| Compound | Symmetry | Case | Method | Remark | Substitution energy [eV] |
|---|---|---|---|---|---|
| wolframite-type scandium tantalate | - | H-for-O substitution (next to 2 Sc and 1 Ta), 1 in every 16 substituted | r²SCAN | - | 5.98 |
| CsBC4N4 | C2/c | Cd substituting for B, 1 in 4 | PET-OMat-S (machine-learned potential) | - | 3.11 |
| NbW₃Se₆Te₂ | P3m1, No. 156 | Bi-for-Te substitution (site 1 of 2), 1 in every 6 substituted | r2SCAN+rVV10 | - | 1.67 |
| Ti₂Ga | I4/mmm, No. 139 | Al-for-Ga substitution, 1 in every 9 substituted | MACE-MPA-0 (machine-learned potential) | - | 0.24 |
| La6GeTe3S2 | C2/m | I substituting for Te (site 2 of 2), 1 in 9 | GGA-PBEsol | - | 0.40 |
| Ga₃AlP₄ | I2₁2₁2₁, No. 24 | Pb-for-Al substitution, 1 in every 4 substituted | PET-OMat-S (machine-learned potential) | - | 2.33 |
| AcAuAsH | P3m1, No. 156 | Pb-for-Au substitution, 1 in every 8 substituted | GGA-PBEsol | doubtful | 2.45 |
| In₄PAsSb₂ | I4̄2m, No. 121 | Sn-for-In substitution, 1 in every 16 substituted | AM05 | doubtful: it includes the strain energy of another functional's geometry | 0.34 |
| AlB2-type HfB2 | P6/mmm | Nb substituting for Hf, 1 in 8 | r²SCAN | - | 0.91 |
| TaNbCo₃Cu | Amm2, No. 38 | Mo-for-Ta substitution, 1 in every 6 substituted | PET-OMAD-S (machine-learned potential) | - | 0.50 |
| Zr₂PdAu₃ | P4mm, No. 99 | Li-for-Pd substitution, 1 in every 4 substituted | r2SCAN+rVV10 | - | 1.41 |
| Sr₃MgIn | C2/c, No. 15 | Si-for-In substitution, 1 in every 6 substituted | HSE06 | - | 0.54 |